First-principles data

According to LDA, In2GaSb3 [C2/m] has a DOS near E_F (about ±0.4 eV) of 0.384 states/eV per atom.
According to HSE06, the point defect Ag_{Au} in face-centered cubic gold (dopant: Ag, 6.25%) has a DOS near E_F (about ±0.4 eV) of 0.228 states/eV per atom.
According to r²SCAN, GeS2Sc3 [P-3m1] has a DOS near E_F (about ±0.4 eV) of 0.386 states/eV per atom.
According to HSE06, the point defect Sn_{Sc}^{0} in CoCuScSn [F-43m] (32-atom simulation cell) (remark: doubtful: the cells may differ in a second way, such as a distortion that only some of them made, so their differences needn't come from the stated change) has a DOS near E_F (about ±0.4 eV) of 0.443 states/eV per atom.
According to vdW-DF2, Cd substituting for Ga in L12 ScGa3 [Pm-3m] (1 in 24) has a DOS near E_F (about ±0.4 eV) of 0.368 states/eV per atom.
At the PBEsol level, the point defect La_{Eu} in Ag5Eu [P6/mmm] (1 of 6 replaced) shows a DOS near E_F (about ±0.4 eV) of 1.317 states/eV per atom, a DOS spin polarization near E_F of 68.16 %, a total spin moment m_s of the cell of 36.08 μ_B and a maximum atom-resolved spin moment of 6.861 μ_B.
At the HSE03 level, MnSn2 [I4/mcm] shows a DOS near E_F (about ±0.4 eV) of 0.471 states/eV per atom, a DOS spin polarization near E_F of -23.76 % and a maximum atom-resolved spin moment of 4.258 μ_B. In the lab, it shows an ordered moment of 2.33 μB (for Mn).
At the N12 level, the point defect Co_{Ni}^{0} in L10 CoNi [P4/mmm] (32-atom simulation cell) shows a DOS near E_F (about ±0.4 eV) of 1.220 states/eV per atom, a DOS spin polarization near E_F of -67.76 %, a total spin moment m_s of the cell of 35.66 μ_B and a maximum atom-resolved spin moment of 1.590 μ_B.
At the HSE12s level, As6Ca3Hf2Y [C2/m] shows a DOS near E_F (about ±0.4 eV) of 0.234 states/eV per atom.
According to r2SCAN+D3(BJ), Ir3Sc5 [P63/mcm] has a DOS near E_F (about ±0.4 eV) of 0.738 states/eV per atom.
At the r²SCAN level, the point defect V_{Ni}^{0} in CCoMgNi2 [P4/mmm] (30-atom simulation cell) shows a DOS near E_F (about ±0.4 eV) of 0.551 states/eV per atom.
According to HISS, a vanadium dopant on a Sn site (6-fold site) in Pt2Sn3 [P63/mmc] (dopant: V, 5.56%) has a DOS near E_F (about ±0.4 eV) of 0.256 states/eV per atom, a DOS spin polarization near E_F of 2.45 %, a total spin moment m_s of the cell of 2.859 μ_B and a maximum atom-resolved spin moment of 2.745 μ_B.
At the r2SCAN+SOC level, CaGeIn [P63/mmc] shows a DOS near E_F (about ±0.4 eV) of 0.191 states/eV per atom.
According to rVV10, the point defect Au_{Hf} in hafnium triselenide (HfSe3) [P21/m] (1 of 8 replaced) has a DOS near E_F (about ±0.4 eV) of 0.259 states/eV per atom.
According to PBEsol, a neutral Mn-on-W antisite in Ti5WMn4 [P4/mmm] (40-atom cell) (remark: doubtful: the cells may be in different spin or electronic states, so their differences needn't come from the stated change) has a DOS near E_F (about ±0.4 eV) of 1.187 states/eV per atom and a total spin moment m_s of the cell of 4.108 μ_B.
According to r²SCAN, the point defect Mo_{Ti}^{0} in CMo6N3Ti2 [C2] (36-atom simulation cell) has a DOS near E_F (about ±0.4 eV) of 0.443 states/eV per atom.